Compound; Symmetry; Case; Method; Remark; E_surf [J/m2]; experiment
HfIrSi2; Pmn21; (100) surface, 12.1 Å film; PBEsol; doubtful: it includes the strain energy of another functional's geometry; 1.71; -
Ni2Fe3; R-3m, no. 166; (0001) surface, 8.1 Å slab; PBE; doubtful: it includes the strain energy of another functional's geometry; 2.23; -
wurtzite AlN; -; (11-20) surface, 6.2 Å slab; LDA; doubtful: it includes the strain energy of another functional's geometry; 2.51; -
Ta3N5; Cmcm; (001) surface, 10.2 Å film; PBEsol; -; 1.90; -
ZnSeO4; P2/c, no. 13; (001) surface, 4.8 Å slab; PBE; doubtful: the cells may differ in a second way, such as a distortion that only some of them made, so their differences needn't come from the stated change; -0.40; -
AgCo; P-6m2, no. 187; (11-20) surface, 8.0 Å slab; PBE; doubtful: it includes the strain energy of another functional's geometry; 1.06; -
CoNiB2; Amm2; (010) surface, 5.8 Å film; PBEsol; -; 3.17; -
2H-NbLiS2; -; (11-20) surface, 5.1 Å slab; PET-OMat-S (machine-learned potential); -; 1.24; -
SnNi2Sc2; P4/mbm, no. 127; (100) surface, 7.1 Å slab; r2SCAN; doubtful: it includes the strain energy of another functional's geometry; 1.55; -
Co3Mn; Pmmm, no. 47; (110) surface, 8.1 Å slab; r2SCAN; doubtful: it includes the strain energy of another functional's geometry; 1.84; -
ordered In0.8Ga0.2P0.2As0.8; I-4m2, no. 119; (100) surface, 8.4 Å slab; PBEsol; -; 0.58; -
MoW2Si6; C2/m, no. 12; (100) surface, 5.9 Å slab; SevenNet-l3i5 (machine-learned potential); -; 2.27; -
L10 ZnPd; -; (101) surface, 17.7 Å slab; PBE; -; 1.16; -
ordered Ta0.5Nb0.5P; P-6m2, no. 187; (11-20) surface, 8.2 Å slab; PET-OMAD-S (machine-learned potential); -; 2.50; -
K2ClBr; R-3m; (11-20) surface, 6.8 Å film; PBE; doubtful: it includes the strain energy of another functional's geometry; 0.25; -
ZrSrO3; Pnma, no. 62; (001) surface, 11.5 Å slab; rigid-ion Morse (force field); -; 1.86; -
Li4AuCuSb2; R3m; (11-20) surface, 9.0 Å film; PBEsol; -; 0.54; -
Ni2Pt2MoTi; Cm, no. 8; (010) surface, 4.1 Å slab; PBEsol; -; 2.65; -
SnVO4; Cmmm, no. 65; (100) surface, 9.7 Å slab; PBEsol; -; 1.20; -
Hf4AgIn; C2/m; (100) surface, 5.8 Å film; PET-OMAD-S (machine-learned potential); -; 2.51; -
AlBNSb; R3m, no. 160; (11-20) surface, 10.2 Å slab; PBEsol; -; 0.48; -
RhRu; C2, no. 5; (100) surface, 5.7 Å slab; LDA; doubtful: it includes the strain energy of another functional's geometry; 3.33; -
Zr2CSi; Pmc21; (010) surface, 10.1 Å film; PBEsol; -; 2.23; -
CuPt-ordered Ga0.5Al0.5As; -; (11-20) surface, 8.1 Å slab; PBE; -; 0.63; -
NiAs-type NiBi; P63/mmc, no. 194; (10-10) surface, 14.2 Å slab; PET-OMat-S (machine-learned potential); -; 0.78; -
W2Ta2CN3; P3m1, no. 156; (11-20) surface, 4.4 Å slab; PBEsol; -; 3.25; -
GeSb; Fm-3m, no. 225; (001) surface, 5.7 Å slab; LDA; -; 0.33; -
gamma-TiCu; P4/nmm; (001) surface, 17.5 Å film; EAM (force field); -; 1.81; -
WC-type MoN; -; (11-20) surface, 8.5 Å slab; rev-vdW-DF2; -; 2.35; -
ordered Sn0.5Ge0.5O2; P21/c, no. 14; (010) surface, 7.0 Å slab; PET-MAD-S 1.6 (machine-learned potential); -; 1.24; -
NiPd; Pmmn, no. 59; (001) surface, 5.4 Å slab; EAM (force field); -; 1.75; -
NbC; P63/mmc, no. 194; (10-10) surface, 21.6 Å slab; PET-MAD-S 1.6 (machine-learned potential); -; 2.80; NbC (Fm-3m): mean surface energy 2.35 J/m²